{"compound": "rhombohedral barium bismuth oxide", "system": "uniaxially strained by -3% along [0001]", "method": "r²SCAN", "energy relative to the unstrained cell [meV/atom]": 6.698, "uniaxial stress, positive in tension [GPa]": -4.135}